Crystal  Symmetry  Case  Theory  Spin-up minus spin-down electron count in the atom's Voronoi cell [electrons]
4H-SiC  P63mc  vacancy of C, 4H polytype, charge -1, spin 1/2, on the quasi-cubic site of C, about Cs symmetry, nucleus: Si with 4 C at 1.88 to 1.90 Å, 3.11 Å from the atom with the most spin, mean of 2 alike  PBEsol on HSE06 geometries  0.020
elemental silicon-I  -  C-H pair (C(i)–H(i)), charge 0, spin 1/2, about C1 symmetry, nucleus: C with 1 H at 1.10 Å and 3 Si at 1.84 to 1.91 Å, part of the defect, 1.84 Å from the atom with the most spin  PBEsol on HSE06 geometries  0.012